amorphous SiO2 with a surface OH density of 4.1 nm⁻², band of the O-H stretch of hydrogen-bonded OH bonded to Si (the 2nd highest in wavenumber of 3 such; one mode per cell) at the reacting site before the step O-H* + O-Hf(C5H5)(NMe2)2* → (O)2Hf(C5H5)(NMe2)* + HNMe2 (earlier: HfCp(NMe2)3 binds at O-H and loses NMe2 as HNMe2), 1.5 nm² surface cell by rev-vdW-DF2 (remark: such values missed their lab check in r2SCAN+rVV10; one small patch, and a learned potential made the glass) => harmonic normal-mode frequency 3273 cm⁻¹
surface reaction SiHI2(ads) → SiHI(ads) + I(ads) on C49-TiSi2(021) with Si termination (lattice parameters a < c < b) by harmonic transition-state theory on RPBE//rev-vdW-DF2 (remark: the surface itself rearranges; the saddle has no imaginary mode on a rigid slab) => 200 °C forward rate constant, log10(k/s⁻¹) 12.2, 300 °C forward rate constant, log10(k/s⁻¹) 12.2, 400 °C forward rate constant, log10(k/s⁻¹) 12.2
the gas-phase dissociative electron attachment e⁻ + CClBrI2 → CClBrI⁻ + I by B2GP-PLYP-D3(BJ)//ωB97X-D3(BJ) (remark: not checked against measurements) => 0 K thermochemical threshold energy -0.55 eV
breakdown of Ir(CH2CHCH2)(CO)3 already adsorbed on iridium (111) into Ir(CH2CHCH2)(CO)2* and CO* by harmonic transition-state theory on optB88-vdW//rev-vdW-DF2 (remark: the same calculation in rev-vdW-DF2 missed its lab check on barriers; a bond is so stretched that an adsorbate may be little more than its pieces; a ligand is bound by another atom than usual; it probably has a faster way to split) => 200 °C forward rate constant, log10(k/s⁻¹) 12.5, 300 °C forward rate constant, log10(k/s⁻¹) 12.6, 400 °C forward rate constant, log10(k/s⁻¹) 12.7
cubic In2O3, F–C defect pair (FO–CO), charge-state-specific ground-state geometry by HSE06 (remark: not checked against measurements) => formation energy change ΔE_form at the VBM for defect charge +1 and a -1.5% hydrostatic change in cell volume 118 meV, formation energy change ΔE_form at the VBM for defect charge +1 and a +1.5% hydrostatic change in cell volume -122 meV, formation energy shift for q = +1 at EF = EV under -2% in-plane biaxial strain on (001), energetically preferred orientation -164 meV, formation energy shift for q = +1 at EF = EV under +2% in-plane biaxial strain on (001), energetically preferred orientation -358 meV, change in defect formation energy at -1% strain under uniaxial stress along [110] for charge state +1, most favorable orientation, Fermi level at the VBM -58 meV, change in defect formation energy at +1% strain under uniaxial stress along [110] for charge state +1, most favorable orientation, Fermi level at the VBM -126 meV
initially bare Cu(100), after adsorbing 11.8 Cl per nm², reaction Cl(g) → Cl(surface), 1.01 nm² cell by r2SCAN+rVV10 (remark: this method missed its lab check; a rebuilt layer, which a real surface needn't reach) => mean reaction energy between zero coverage and this coverage -3.17 eV
GaN(10-10) surface with every topmost Ga capped by one NH2 and every topmost N by one H, N atom (in C6H6N; bonded to H and C, and to Ga of the surface; accepting an H bond from N, donating an H bond to N) of the adsorbed product of the step NH2* + aniline → NHPh* + NH3, adsorbate coverage of 1.01 per nm² by r2SCAN ΔSCF on r2SCAN+rVV10 geometries (remark: not checked against measurements; the product may have lower forms) => N 1s photoemission binding-energy shift ΔEb from the N site bonded to 2 H and C in an isolated aniline molecule -3.29 eV, initial-state part of the N 1s shift (relative to N bonded to 2 H and C in gaseous aniline) -1.00 eV, final-state (screening) part of the N 1s shift (relative to N bonded to 2 H and C in gaseous aniline) -2.29 eV
gas-phase reaction La(iPr)3 → LaH(iPr)2 + propene by PBE0-D3(BJ) (remark: not checked against measurements; the saddle lies below the separated products) => single-step barrier height in enthalpy at 298 K 70.3 kJ mol⁻¹, ΔS^‡ for one step at 298 K, 1 bar -2 J/(mol K)
gaseous PO(OH)2, name: dihydroxooxophosphorus by ωB97X-D3(BJ) => Hirshfeld atomic charge of P 0.43 e, Hirshfeld charge of the lone O atom attached to the central P atom -0.39 e, Hirshfeld charge per hydroxo ligand -0.02 e, Hirshfeld spin population on the P atom 0.58, Hirshfeld spin population of the monatomic O ligand on the central P 0.20, sum of the O and H Hirshfeld spin populations in each hydroxo ligand 0.11
an adlayer of atomic O on Ru(0001), 1.02 nm² cell by r2SCAN+rVV10//rev-vdW-DF2 => E_f per adsorbate at 13.8 nm⁻² (average, referenced to O2(g)) -2.52 eV, E_f per adsorbate at 15.7 nm⁻² (average, referenced to O2(g)) -2.40 eV
a-Si3N4 slab terminated by NH2 (4.3 nm⁻²) and NH (4.3 nm⁻²), reaction [C2H3O2]* + Mo(cht)(CO)3 → [C2H3O2]Mo(cht)(CO)2* + CO (Mo(cht)(CO)3 = tricarbonyl(cycloheptatriene)molybdenum) at a full inhibitor layer of acetic acid (bound by AcOH + NH2* → C2H3O2* + NH3; 4.3 per nm²), less one molecule per cell,, surface cell area 1.16 nm², p = 10 Pa by transition-state theory on HSE06-D3(BJ)//r2SCAN+rVV10 (remark: not checked against measurements; an unconfirmed saddle; its edge-sharing tetrahedra may be unusually reactive; one patch of a glass that a learned potential made; the separated products may be too high; the slab has a lower form; with estimated vibrations) => log10(net TOF / s⁻¹) at 150 °C, without competing reactions -11.7, log10(net TOF / s⁻¹) at 250 °C, without competing reactions -9.7, log10(net TOF / s⁻¹) at 350 °C, without competing reactions -8.4
amorphous phase of In-Ga-Zn-O with 1:3:2 cation stoichiometry, O atom (bonded to 1 In, 1 Ga and 1 Zn; 3.08 Å from the defect) at an O vacancy holding two H (charge +2; as one H on metal and a hydroxyl; the missing O was bonded to 2 Ga and 1 Zn; nearest metals Ga at 1.9 Å, Ga at 2.0 Å, Zn at 2.9 Å, Ga at 3.3 Å and Ga at 3.3 Å) by LAK on r2SCAN geometries (remark: such values missed their lab check; a learned potential made the glass) => ¹⁷O NMR quadrupolar coupling parameter C_Q 4.72 MHz
InGaZnO4 (amorphous, quench rate = 3 K/ps), O atom (bonded to 3 In and 1 Ga; 3.33 Å from the defect) at interstitial H (charge +1; as a hydroxyl; nearest metals Ga at 2.5 Å, Ga at 2.5 Å, In at 2.7 Å, In at 2.7 Å and In at 3.0 Å) by r²SCAN (remark: not checked against measurements; a learned potential made the glass; without the cell's charged background, about 0.2 eV higher per unit of positive charge; with the core hole its sign may differ) => O 1s binding energy shift without final-state effects, relative to the O average in the defect-free film 0.33 eV, ΔEB(O 1s, initial state) with respect to the same site in the defect-free cell 0.03 eV
rutile SnO2 in P42/mnm, interstitial Co, in the lowest form on its migration path by PBEsol (remark: not checked against measurements) => Ω_rel for q = +2 with EF at the valence-band maximum 8.7 Å^3, trace of the relaxation volume tensor for q = +2, EF at the CBM 25.9 Å^3
amorphous Ga2O3, O atom (bonded to 3 Ga at 1.82 to 2.00 Å), no defects, quench #3 by LAK on r2SCAN geometries (remark: such values missed their lab check; a learned potential made the glass) => ¹⁷O NMR quadrupolar coupling parameter C_Q 5.64 MHz
a-HfO2 (6.7 OH/nm²), reaction Hf(NMe2)4 → HfC8H24N4(H)* (in which the surface's O-H bond parts, with what it took from the surface in brackets; Hf(NMe2)4 = tetrakis(dimethylamido)hafnium) at a full inhibitor layer of trimethoxy(propyl)silane (bound by Si(nPr)(OMe)3 + H* → SiC5H13O2* + CH4O; 2.5 per nm²), surface cell area 1.19 nm² by HSE06-D3(BJ)//r2SCAN+rVV10 (remark: not checked against measurements; an unconfirmed saddle; one patch of a glass that a learned potential made) => transition-state level, with the zero of energy at the separated reactants 0.55 eV, surface reaction barrier starting from the adsorbed state 1.25 eV, shift of the transition-state energy by the inhibitor, inhibited less uninhibited surface, each at its best site 3.02 eV
MgO in Fm-3m, N on O's site, charge +2, spin 1/2, about C2v symmetry, nucleus: O with 6 Mg at 2.10 to 2.16 Å, 2.72 Å from the atom with the most spin, mean of 4 alike by r2SCAN on HSE06 geometries (remark: this charge is never the stable one) => spin density integrated over the atom's Voronoi cell 0.028 electrons
single Re atom on freestanding graphene with a divacancy whose 4 edge carbons each bind a single H by r2SCAN+rVV10 (remark: this method missed its lab check; a second code binds it more weakly; the highest hop lies on one face, not in the crossing) => ETS − E_free atom for penetration through the sheet -0.54 eV
gaseous GaH3(OMe2) by PBE0-D3(BJ) => interatomic distance between the central gallium atom and the hydrogen atom of the ligand 1.561 Å, interatomic distance between the central gallium atom and the oxygen atom of the ligand 2.146 Å, partial charge on the central Ga from IAO population analysis 0.35 e, net atomic charge of the central gallium atom by Bader partitioning 1.23 e
polar Pca2₁ phase of Hf0.5Zr0.5O2 with 6.25 cat.% Y and compensating vacancies on 1.56% of O sites, film constrained in plane to the (001) net of the polar phase, biaxially strained by +3%, own lowest-energy orientation, alloy modeled by one Hf15Zr15Y2O63 SQS by PBEsol (remark: not checked against measurements) => pseudocubic short-axis length 4.958 Å, bpc (apc ≤ bpc ≤ cpc) 5.201 Å, long-axis lattice parameter of the pseudocubic cell 5.411 Å
clean Co(0001), F atom (in F4S; bonded to S; F-S 1.62 Å) of reacted SF6 (split into F4S (on Co) and 2 × F (on Co)), adsorbate coverage of 1.19 per nm² by PBEsol ΔSCF on r2SCAN+rVV10 geometries (remark: its lab check passed, but had no case like this; other products may be lower) => F 1s core-level binding energy relative to EF (calibrated against one experimental peak) 686.46 eV
bare NiSi(010), in the setting Pnma, whose b is the shortest axis, S atom (bonded to 2 Si and Ni of the surface) of adsorbed atomic S, coverage 0.89 per nm² by r2SCAN ΔSCF on r2SCAN+rVV10 geometries (remark: its lab check passed, but had no case like this; the thin slab distorts; the surface is metastable, as it has a lower form; a bond of the surface opens) => S 2p3/2 core-level binding energy relative to EF (calibrated against one experimental peak) 161.76 eV
bare wurtzite ZnO(10-10), etch step CH3F(g) → CH3 (on 1 O) + F (on 2 Zn) (CH3F breaking its C-F bond), 1.34 nm² cell by HSE06-D3(BJ)//r2SCAN+rVV10 => theoretical initial thin-slab band gap including surface states 2.51 eV, highest occupied orbital energy of the initial slab on the absolute vacuum scale -6.72 eV, vacuum-referenced lowest unoccupied eigenvalue of the slab prior to the step -4.21 eV, theoretical electronic band gap of the thin slab in the transition structure, with surface states included 2.52 eV, theoretical post-reaction thin-slab bandgap (products adsorbed, surface states included) 2.53 eV
amorphous In-Zn oxide (In:Zn = 1:3), Zn atom (bonded to 4 O; 3.17 Å from the defect) at an O vacancy (charge +2; the missing O was bonded to 2 In and 2 Zn; nearest metals In at 1.6 Å, Zn at 2.8 Å, In at 2.8 Å, Zn at 3.2 Å and Zn at 3.2 Å) by LAK on r2SCAN geometries (remark: such values missed their lab check; a learned potential made the glass; includes a lasting rearrangement of the glass) => ⁶⁷Zn C_Q 28.8 MHz
interstitial H in amorphous In-Ga-Zn oxide (In:Ga:Zn = 1:2:1), 171-atom sample no. 8 by DD-PBE0 + transition-state theory with r2SCAN prefactors (remark: a learned potential made the glass; the activation energy is too high, to judge by measurements) => Ea(D) of the defect (q = +1, 100–400 °C) 1.69 eV, lg(D0 / cm² s⁻¹), charge state +1, Arrhenius fit over 100–400 °C -0.8
surface dissociation step CNH* + * → CN* + H* on Co/Si-terminated CoSi2(110) by optB88-vdW//rev-vdW-DF2 (remark: not checked against measurements) => reaction energy for separately adsorbed reactants and products 0.19 eV
the first intermediate in the aqueous cleavage of the Hf-O bond of Hf(OH)3-OTi(OH)3 (a cluster model of doped or mixed HfO2) by HF, 3 further explicit waters, etchant at 1 mol/L, a path on which the metal first binds the new group; at this point: with the bond whole and a new group other than water on the metal by B3LYP-D4/C-PCM => distance between the central Hf and the leaving O 2.088 Å, new Hf–F bond length 1.992 Å, bond angle between the newly attached and departing groups 96 degrees
Mg adatom on free-standing graphene with a F-passivated six-atom pore (one ring missing), one F on each of the 6 rim atoms by r2SCAN+rVV10 (remark: this method missed its lab check) => ETS − E_free atom for penetration through the sheet -0.06 eV, energy of the penetration transition state referenced to bulk Mg 1.75 eV, energy of the penetration transition state referenced to the adatom on the pristine sheet 0.08 eV
association complex formed by MoOCl3 and BH3 in the gas phase before they exchange ligands to yield MoH(O)Cl2 and BH2Cl, multiplicity = 2 by ωB97X-D3(BJ) => S − S(separated reactants) at 298 K and 1 bar -154.2 J/(mol K), bond length d_Mo–B of the additional bond between the two reacting species 2.40 Å, Mayer bond order of the extra molybdenum–boron bond connecting the two reactant fragments 0.24, bond length d_O–B of the additional bond between the two reacting species 1.57 Å, Mayer bond order of the extra oxygen–boron bond connecting the two reactant fragments 0.66, net Hirshfeld charge on the first reactant moiety 0.15 e
gas-phase ion-pair formation e⁻ + GaMe2(CH2tBu) → GaMe(CH2tBu)⁺ + CH3⁻ + e⁻ by PBE0-D3(BJ)//ωB97X-D3(BJ) (remark: not checked against measurements) => 0 K thermochemical threshold energy 8.76 eV
cubic BAs in No. 216, H interstitial defect (H(i)), chemical potentials referenced to the elemental phases by HSE06 (remark: not checked against measurements) => defect formation energy E^f for a mid-gap Fermi level 2.43 eV, stable charge state q at midgap EF 0.00 e, E_f(q = +1, EF = E_VBM) 1.73 eV, E_f(q = 0, EF = E_VBM) 2.43 eV, E_f(q = -1, EF = E_VBM) 3.40 eV
reaction Al(CH3CH(CH2)CH3)2(CH3O)* → Al(CH3CH(CH2)CH3)2* + CH3O* on Al-terminated Al3Ta(110) by r2SCAN+rVV10//rev-vdW-DF2 (remark: this method puts whole depositions too far uphill; a bond is so stretched that an adsorbate may be little more than its pieces) => reaction energy for separately adsorbed reactants and products 0.71 eV